First-principles data

[PBEsol ΔSCF on HSE06 geometries] HfO₂/SiO₂ on s-Si₀.₇₅Ge₀.₂₅(001) (pseudomorphic to Si), Si atom (bonded to 1 O at 1.64 Å, 1 S at 2.03 Å and 2 Ge at 2.43 to 2.44 Å; bonded to the added S; at the Si0.75Ge0.25/SiO2 interface at the channel's lower face) at a Si dangling bond (backed by two Ge and one O) with added S (charge -1; 0.9 Å into the amorphous SiO2 from the Si0.75Ge0.25/SiO2 interface at the channel's lower face) in a stack (remark: atoms' shifts narrowly missed their lab check; one small model of the interface; the alloy is an ordered stand-in; the frozen core made Si's shifts 12% too large in test molecules): EB(Si 2p, with defect) − EB(Si 2p, same atom without defect) = -0.30 eV, initial-state contribution to the Si 2p core-level shift relative to the same atom without the defect = -0.19 eV, final-state contribution to the Si 2p core-level shift relative to the same atom without the defect = -0.11 eV